Formula & Space group & Functional & Result \\
\hline
LaTiAsO2 & Cmcm & DFT-r2SCAN & La-site Vzz 12.9 ×10²¹ V/m²; asymmetry parameter of the electric field gradient at La 0.56; La NQCC (absolute value) 64.3 MHz; maximum lanthanum nuclear quadrupole resonance (NQR) frequency 13.3 MHz; Ti-site Vzz -14.6 ×10²¹ V/m²; asymmetry parameter of the electric field gradient at Ti 0.01 \\
LiPbAuSe2 & P2/c & DFT-HSE06 & calculated direct band gap 1.85 eV; calculated band gap in the presence of spin-orbit coupling 0.72 eV; calculated smallest same-k valence-to-conduction gap with SOC 1.61 eV \\
Li2NiMn2O6 & Cmce & DFT-HSE06 & size of the largest magnetic moment inside any manganese atomic sphere 2.64 Bohr magnetons; size of the largest magnetic moment inside any nickel atomic sphere 1.67 Bohr magnetons \\
CaMg5Sn2 & Immm & DFT-r2SCAN & unscreened free-carrier plasma energy ħω_p 2.96 eV; minimum principal-axis bare plasma energy ħω_p,min 2.66 eV; position of the lowest plasmon resonance 11.87 eV; solar absorptance αs (opaque) 43 %; T_lum (film thickness 10 nm) 14 %; width of the hyperbolic frequency range 0.00 eV \\
Ti4RhGa3 & P4/mmm & DFT-r2SCAN & minimum titanium–gallium bond distance d_min 2.72 Å; minimum titanium–rhodium bond distance d_min 2.72 Å \\
Ba3PtIn3Sn2 & P-62m & DFT-r2SCAN & In NQCC (absolute value) 76.0 MHz; maximum indium nuclear quadrupole resonance (NQR) frequency 12.6 MHz; Sn-site Vzz -33.8 ×10²¹ V/m²; asymmetry parameter of the electric field gradient at Sn 0.00 \\
Mn3Pt4Cu & Pmmm & DFT-r2SCAN & C11 259 GPa; C12 157 GPa; C13 157 GPa; C22 271 GPa; C23 134 GPa; C33 267 GPa \\
CaAu5In & I-4m2 & DFT-r2SCAN & bulk resistivity times mean free path along the axis where the product is largest 20.0 ×10⁻¹⁶ Ω m² \\